Calculations on ferrierite-type SiO₂ at 290 K and 2 bar (10% CF₄ in N₂, desorption at 0.02 bar) with VASP (rev-vdW-DF2) yield a working capacity (WC) of 0.242 mmol/g.